{"formula": "CuIr2MgSc4", "sg": "R-3m", "case": "neutral Ir antisite on the Sc site (next to 1 Cu, 4 Ir, 3 Mg and 6 Sc), 32-atom supercell, elemental reference states", "xc": "DFT-PBEsol", "ΔEf [eV]": 0.5}
{"formula": "Rh2SnTi (100) surface", "sg": "I4/mmm", "case": "4.1 Å thick film", "xc": "DFT-PBEsol", "electronic density of states near the Fermi level (within about 0.2 eV) [states/eV per atom]": 1.036}
{"formula": "CaNiSi2", "case": "slab cut parallel to the (11-20) plane, thickness ≈ 8 Å, indices referred to the ordered cell", "xc": "SG4", "electronic density of states near the Fermi level (within about 0.2 eV) [states/eV per atom]": 0.419}
{"formula": "C4MoNb2Ti", "sg": "I-4m2", "case": "substitutional Hf impurity at the Mo site, sublattice concentration 1/4", "xc": "DFT-r2SCAN", "electronic density of states near the Fermi level (within about 0.4 eV) [states/eV per atom]": 0.367}
{"formula": "Ni2SnU2 (100) surface", "sg": "P4/mbm", "case": "10.0 Å thick film", "xc": "DFT (LDA)", "remark": "doubtful: it includes the strain energy of another functional's geometry", "γ_surf [J m-2]": 1.9}
{"formula": "PtSi2", "sg": "Pnnm", "xc": "DFT-HSE06", "electronic density of states near the Fermi level (within about 0.4 eV) [states/eV per atom]": 0.246}
{"formula": "FeBi2F8", "sg": "C2/m", "case": "(010) surface, 11.0 Å film", "xc": "r²SCAN+rVV10", "EA [eV]": 3.4}
{"formula": "O6Ti2V (100) surface", "sg": "Pnnm", "case": "4.7 Å thick film", "xc": "DFT-r2SCAN", "γ_surf [J m-2]": 1.0}
{"formula": "Au2Sn2Sr3 (001) surface", "sg": "C2/m", "case": "15.1 Å thick film", "xc": "optPBE-vdW", "workfunction [eV]": 3.5}
{"formula": "spinel GeCu2O4", "sg": "I41/amd", "case": "Cl substituting for O, 1 in 16", "xc": "DFT-r2SCAN", "remark": "doubtful", "net μ_spin per cell [μB]": 0.019, "maximum site-projected spin moment [μB]": 0.641}
{"formula": "NTiZr", "sg": "C2/m", "xc": "vdW-DF-C09", "electronic density of states near the Fermi level (within about 0.2 eV) [states/eV per atom]": 0.881}
{"formula": "As2BaFeRh", "sg": "I-4m2", "xc": "DFT-HSE06", "electronic density of states near the Fermi level (within about 0.2 eV) [states/eV per atom]": 0.322}
{"formula": "Al5Co4Ir (100) surface", "sg": "Cmmm", "case": "8.1 Å thick film", "xc": "DFT-r2SCAN", "electronic density of states near the Fermi level (within about 0.2 eV) [states/eV per atom]": 0.581}
{"formula": "Cd4S4TeZn (100) surface", "sg": "I-4m2", "case": "8.3 Å thick film", "xc": "DFT (LDA)", "theoretical minimum direct band gap [eV]": 0.927}
{"formula": "Hf2PdNi3Al2", "sg": "P-4m2", "case": "neutral Pd-on-Ni antisite (site 1 of 3), 32-atom cell", "xc": "r²SCAN+rVV10", "electronic density of states near the Fermi level (within about 0.4 eV) [states/eV per atom]": 0.593}
{"formula": "C2PSnTa4", "sg": "P-6m2", "xc": "DFT-HSE06", "theoretical Eg [eV]": 0.0}
{"formula": "MgZrPtPd", "sg": "F-43m", "case": "(110) surface, 13.7 Å film", "xc": "DFT-HSE06", "remark": "doubtful", "electronic density of states near the Fermi level (within about 0.2 eV) [states/eV per atom]": 0.525}
{"formula": "AgPd2Sc4 (0001) surface", "sg": "R-3m", "case": "7.4 Å thick film", "xc": "DFT-HSE06", "theoretical Eg [eV]": 0.0}
{"formula": "BaGePRh2", "case": "slab cut parallel to the (100) plane, approx. thickness 8 Å, Ir instead of the outermost Rh", "xc": "DFT-PBEsol", "workfunction [eV]": 4.0}
{"formula": "MgPd4Sn2", "sg": "R-3m", "case": "substitutional Cu impurity at the Pd site (5-fold site), sublattice concentration 1/16", "xc": "DFT-PBEsol", "ΔE_sub [eV]": 1.0}
{"formula": "SSe7Sn2Zr2", "sg": "P3m1", "case": "substitutional Al impurity at the Sn site (next to 6 Se), Al doping level: 12.5%", "xc": "r²SCAN+D3(BJ)", "a [Å]": 3.760, "c-axis lattice parameter [Å]": 24.66, "average nearest-neighbor distance at the 6-coordinate dopant site [Å]": 2.593, "relative variation of the volume per atom [%]": -1.149}
{"formula": "GeIr", "sg": "Pnma", "xc": "SCAN", "theoretical Eg [eV]": 0.0, "expt.": "band gap 0 eV (B13, MnP type, a metal, no gap)"}
{"formula": "Ta3Mo8", "sg": "C2/m", "case": "(100) surface, 11.3 Å film", "xc": "DFT-r2SCAN", "mean nearest-neighbour (NN) spacing [Å]": 2.596, "slab thickness d between the centres of the outermost atoms [Å]": 10.54, "shortest interatomic distance [Å]": 2.401}
{"formula": "AlGa2Pd4Sc", "sg": "R-3m", "xc": "DFT-PBEsol", "electronic density of states near the Fermi level (within about 0.2 eV) [states/eV per atom]": 0.419, "VRH shear modulus G [GPa]": 39.18, "Hill-averaged Young's modulus [GPa]": 108.2, "C11 [GPa]": 229.1, "C12 [GPa]": 126.2, "C13 [GPa]": 112.3}
{"formula": "TaW3 (010) surface", "sg": "Immm", "case": "9.0 Å thick film", "xc": "EAM (force field)", "γ_surf [J m-2]": 2.4}
{"formula": "CuMg3Si2Y3", "sg": "P-62m", "case": "neutral Cu antisite on the Y site, supercell of 27 atoms", "xc": "AM05", "electronic density of states near the Fermi level (within about 0.4 eV) [states/eV per atom]": 0.382}
{"formula": "AgIr3Sc4", "sg": "R-3m", "xc": "DFT-PBEsol", "mean atomic volume [Å3/atom]": 17}
{"formula": "CaGeHg", "sg": "P4/nmm", "xc": "DFT-r2SCAN", "a [Å]": 4.514, "density ρ [g cm⁻³]": 7.143, "mean nearest-neighbour (NN) spacing [Å]": 2.945, "mean interatomic distance between mercury and its 12 nearest neighbouring atoms [Å]": 3.096}
{"formula": "B2GaIr5Mg2", "sg": "P4/mbm", "case": "substitutional Co impurity at the Ir site (4-fold site), sublattice concentration 1/20", "xc": "DFT-r2SCAN", "a [Å]": 9.372, "c-axis lattice parameter [Å]": 2.918, "average nearest-neighbor distance at the 4-coordinate dopant site [Å]": 2.156, "relative variation of the volume per atom [%]": -0.849}
{"formula": "CoSiV", "sg": "R-3m", "case": "neutral interstitial vanadium, 24-atom supercell, elemental reference states", "xc": "r²SCAN+rVV10", "ΔEf [eV]": -0.7}
{"formula": "CrI3Rb (100) surface", "sg": "C2/m", "case": "6.8 Å thick film", "xc": "DFT-r2SCAN", "remark": "doubtful: the cell's symmetry or starting geometry may have kept it from a lower structure", "γ_surf [J m-2]": 0.1}
{"formula": "AuCa2ClO2", "sg": "R-3m", "xc": "DFT-PBEsol", "bulk modulus B [GPa]": 65}